Calculated properties

When Ni₁₀SrZr (Pmmm) is calculated with DFT (r2SCAN), the electric field gradient V_zz at Sr is 5.02 ×10²¹ V/m², the Sr quadrupolar asymmetry parameter η_Q is 0.18, the size of the Sr NMR quadrupolar coupling C_Q is 37.0 MHz, the maximum strontium nuclear quadrupole resonance (NQR) frequency is 6.16 MHz, the electric field gradient V_zz at Zr is 9.11 ×10²¹ V/m² and the Zr quadrupolar asymmetry parameter η_Q is 0.20.
We ran r²SCAN+rVV10 on AlSAt (Pca21) and found that its electric field gradient V_zz at Al is -1.42 ×10²¹ V/m², its Al quadrupolar asymmetry parameter η_Q is 0.12, its size of the Al NMR quadrupolar coupling C_Q is 5.04 MHz, its maximum aluminum nuclear quadrupole resonance (NQR) frequency is 1.51 MHz, its electric field gradient V_zz at S is -8.54 ×10²¹ V/m² and its S quadrupolar asymmetry parameter η_Q is 0.11.
When Ir₉Mn₂Zn (P4/mmm) is calculated with DFT (r2SCAN), the electric field gradient V_zz at Mn is -0.89 ×10²¹ V/m², the Mn quadrupolar asymmetry parameter η_Q is 0.54, the size of the Mn NMR quadrupolar coupling C_Q is 7.14 MHz, the maximum manganese nuclear quadrupole resonance (NQR) frequency is 2.04 MHz, the electric field gradient V_zz at Zn is 0.84 ×10²¹ V/m² and the Zn quadrupolar asymmetry parameter η_Q is 0.03.
We ran DFT (r2SCAN) on LiCu3Br4 (I-42m) and found that its electric field gradient V_zz at Li is 0.00 ×10²¹ V/m², its electric field gradient V_zz at Br is -9.66 ×10²¹ V/m², its Br quadrupolar asymmetry parameter η_Q is 0.04, its size of the Br NMR quadrupolar coupling C_Q is 72.1 MHz and its maximum bromine nuclear quadrupole resonance (NQR) frequency is 36.0 MHz.
When AuGaPd (P6̄2m) is calculated with DFT (r2SCAN), the electric field gradient V_zz at Pd is 1.88 ×10²¹ V/m², the Pd quadrupolar asymmetry parameter η_Q is 0.92, the size of the Pd NMR quadrupolar coupling C_Q is 30.0 MHz and the maximum palladium nuclear quadrupole resonance (NQR) frequency is 8.05 MHz.
We ran DFT (r2SCAN) on Al₉LaY₂ (R3̄m) and found that its electric field gradient V_zz at La is 0.39 ×10²¹ V/m², its La quadrupolar asymmetry parameter η_Q is 0.00, its size of the La NMR quadrupolar coupling C_Q is 1.93 MHz, its maximum lanthanum nuclear quadrupole resonance (NQR) frequency is 0.414 MHz, its electric field gradient V_zz at Y is 0.98 ×10²¹ V/m² and its Y quadrupolar asymmetry parameter η_Q is 0.00.
When V2CoIr2CuAl2 (P-4m2) is calculated with DFT (r2SCAN), the electric field gradient V_zz at V is -0.47 ×10²¹ V/m², the V quadrupolar asymmetry parameter η_Q is 0.90, the size of the V NMR quadrupolar coupling C_Q is 0.588 MHz, the maximum vanadium nuclear quadrupole resonance (NQR) frequency is 0.115 MHz, the electric field gradient V_zz at Co is 0.02 ×10²¹ V/m² and the electric field gradient V_zz at Cu is -0.18 ×10²¹ V/m².
When YScRuO6 (P-31c) is calculated with DFT (r2SCAN), the electric field gradient V_zz at Y is -1.19 ×10²¹ V/m², the Y quadrupolar asymmetry parameter η_Q is 0.00, the electric field gradient V_zz at Sc is 1.55 ×10²¹ V/m², the Sc quadrupolar asymmetry parameter η_Q is 0.00, the size of the Sc NMR quadrupolar coupling C_Q is 8.24 MHz and the maximum scandium nuclear quadrupole resonance (NQR) frequency is 1.77 MHz.
When AgAsIn₂Se₂ (I4̄m2) is calculated with r²SCAN+rVV10, the electric field gradient V_zz at Ag is -3.00 ×10²¹ V/m², the Ag quadrupolar asymmetry parameter η_Q is 0.00, the electric field gradient V_zz at In is -3.99 ×10²¹ V/m², the In quadrupolar asymmetry parameter η_Q is 0.54, the size of the In NMR quadrupolar coupling C_Q is 74.5 MHz and the maximum indium nuclear quadrupole resonance (NQR) frequency is 12.1 MHz.
When Cu₂S₄SnZn (I4̄) is calculated with DFT (r2SCAN), the electric field gradient V_zz at Zn is -0.146 ×10²¹ V/m², the Zn quadrupolar asymmetry parameter η_Q is 0.00, the size of the Zn NMR quadrupolar coupling C_Q is 0.430 MHz, the maximum zinc nuclear quadrupole resonance (NQR) frequency is 0.129 MHz, the electric field gradient V_zz at Sn is -0.64 ×10²¹ V/m² and the Sn quadrupolar asymmetry parameter η_Q is 0.00.
When La3RuAg (Pnma) is calculated with DFT (r2SCAN), the electric field gradient V_zz at Ru is -8.29 ×10²¹ V/m², the Ru quadrupolar asymmetry parameter η_Q is 0.96, the size of the Ru NMR quadrupolar coupling C_Q is 92.2 MHz, the maximum ruthenium nuclear quadrupole resonance (NQR) frequency is 24.6 MHz, the electric field gradient V_zz at Ag is -7.00 ×10²¹ V/m² and the Ag quadrupolar asymmetry parameter η_Q is 0.23.
When MnFe2CuN (P4/mmm) is calculated with DFT (r2SCAN), the electric field gradient V_zz at Cu is 0.12 ×10²¹ V/m², the Cu quadrupolar asymmetry parameter η_Q is 0.00, the size of the Cu NMR quadrupolar coupling C_Q is 0.665 MHz, the maximum copper nuclear quadrupole resonance (NQR) frequency is 0.332 MHz, the electric field gradient V_zz at N is 0.65 ×10²¹ V/m² and the N quadrupolar asymmetry parameter η_Q is 0.00.
We ran DFT (r2SCAN) on AgAl₂Au₂MgY₃ (Amm2) and found that its electric field gradient V_zz at Mg is 0.11 ×10²¹ V/m², its Mg quadrupolar asymmetry parameter η_Q is 0.72, its size of the Mg NMR quadrupolar coupling C_Q is 0.539 MHz, its maximum magnesium nuclear quadrupole resonance (NQR) frequency is 0.149 MHz, its electric field gradient V_zz at Al is -0.83 ×10²¹ V/m² and its Al quadrupolar asymmetry parameter η_Q is 0.20.
When CaFSbSe₂ (P4/nmm) is calculated with r²SCAN+rVV10, the electric field gradient V_zz at Ca is 1.73 ×10²¹ V/m², the Ca quadrupolar asymmetry parameter η_Q is 0.00, the size of the Ca NMR quadrupolar coupling C_Q is 1.70 MHz, the maximum calcium nuclear quadrupole resonance (NQR) frequency is 0.365 MHz, the electric field gradient V_zz at Sb is -13.7 ×10²¹ V/m² and the Sb quadrupolar asymmetry parameter η_Q is 0.00.
We ran DFT (r2SCAN) on Hf₂Pt₉Ta (P4/mmm) and found that its electric field gradient V_zz at Hf is -0.17 ×10²¹ V/m², its Hf quadrupolar asymmetry parameter η_Q is 0.00, its size of the Hf NMR quadrupolar coupling C_Q is 13.9 MHz, its maximum hafnium nuclear quadrupole resonance (NQR) frequency is 2.98 MHz, its electric field gradient V_zz at Ta is 6.59 ×10²¹ V/m² and its Ta quadrupolar asymmetry parameter η_Q is 0.00.
We ran DFT (r2SCAN) on Ba₂SrZn₃ (P4/mmm) and found that its electric field gradient V_zz at Ba is -1.70 ×10²¹ V/m², its Ba quadrupolar asymmetry parameter η_Q is 0.00, its size of the Ba NMR quadrupolar coupling C_Q is 9.72 MHz, its maximum barium nuclear quadrupole resonance (NQR) frequency is 4.86 MHz, its electric field gradient V_zz at Sr is 1.93 ×10²¹ V/m² and its Sr quadrupolar asymmetry parameter η_Q is 0.00.
We ran r²SCAN+rVV10 on MnSe₆Sn₅ (C2/m) and found that its electric field gradient V_zz at Mn is 2.12 ×10²¹ V/m², its Mn quadrupolar asymmetry parameter η_Q is 0.01, its size of the Mn NMR quadrupolar coupling C_Q is 16.9 MHz and its maximum manganese nuclear quadrupole resonance (NQR) frequency is 5.08 MHz.
When CeCs₂O₈P₂ (P3̄m1) is calculated with DFT (r2SCAN), the electric field gradient V_zz at Cs is -2.34 ×10²¹ V/m², the Cs quadrupolar asymmetry parameter η_Q is 0.00, the size of the Cs NMR quadrupolar coupling C_Q is 0.194 MHz, the maximum cesium nuclear quadrupole resonance (NQR) frequency is 0.042 MHz, the electric field gradient V_zz at Ce is 3.73 ×10²¹ V/m² and the Ce quadrupolar asymmetry parameter η_Q is 0.00.
When GeP₃Se₄Y₈ (R3̄m) is calculated with DFT (r2SCAN), the electric field gradient V_zz at Ge is 0.47 ×10²¹ V/m², the Ge quadrupolar asymmetry parameter η_Q is 0.00, the size of the Ge NMR quadrupolar coupling C_Q is 2.22 MHz, the maximum germanium nuclear quadrupole resonance (NQR) frequency is 0.370 MHz, the electric field gradient V_zz at P is 0.53 ×10²¹ V/m² and the P quadrupolar asymmetry parameter η_Q is 0.90.
When Ag₂BaSSe (I4cm) is calculated with r²SCAN+rVV10, the electric field gradient V_zz at Se is 15.3 ×10²¹ V/m², the Se quadrupolar asymmetry parameter η_Q is 0.68, the electric field gradient V_zz at S is -8.85 ×10²¹ V/m², the S quadrupolar asymmetry parameter η_Q is 0.00, the size of the S NMR quadrupolar coupling C_Q is 14.8 MHz and the maximum sulfur nuclear quadrupole resonance (NQR) frequency is 7.42 MHz.
We ran DFT (r2SCAN) on AlNiSiY₂ (Imm2) and found that its electric field gradient V_zz at Y is 2.08 ×10²¹ V/m², its Y quadrupolar asymmetry parameter η_Q is 0.63, its electric field gradient V_zz at Ni is 2.37 ×10²¹ V/m², its Ni quadrupolar asymmetry parameter η_Q is 0.43, its size of the Ni NMR quadrupolar coupling C_Q is 9.26 MHz and its maximum nickel nuclear quadrupole resonance (NQR) frequency is 4.78 MHz.
We ran DFT (r2SCAN) on Ra3In2MoO9 (P-3m1) and found that its electric field gradient V_zz at In is 2.49 ×10²¹ V/m², its In quadrupolar asymmetry parameter η_Q is 0.00, its size of the In NMR quadrupolar coupling C_Q is 46.5 MHz, its maximum indium nuclear quadrupole resonance (NQR) frequency is 7.74 MHz, its electric field gradient V_zz at Mo is 2.03 ×10²¹ V/m² and its Mo quadrupolar asymmetry parameter η_Q is 0.00.
We ran DFT (r2SCAN) on BeKMnS₃ (Cmcm) and found that its electric field gradient V_zz at K is -1.92 ×10²¹ V/m², its K quadrupolar asymmetry parameter η_Q is 0.32, its size of the K NMR quadrupolar coupling C_Q is 2.79 MHz, its maximum potassium nuclear quadrupole resonance (NQR) frequency is 1.42 MHz, its electric field gradient V_zz at Be is -0.087 ×10²¹ V/m² and its Be quadrupolar asymmetry parameter η_Q is 0.02.
We ran r²SCAN+rVV10 on Na2Cr2VTe6 (C2/m) and found that its electric field gradient V_zz at Na is -0.25 ×10²¹ V/m², its Na quadrupolar asymmetry parameter η_Q is 0.13, its size of the Na NMR quadrupolar coupling C_Q is 0.622 MHz, its maximum sodium nuclear quadrupole resonance (NQR) frequency is 0.312 MHz, its electric field gradient V_zz at Cr is -0.72 ×10²¹ V/m² and its Cr quadrupolar asymmetry parameter η_Q is 0.35.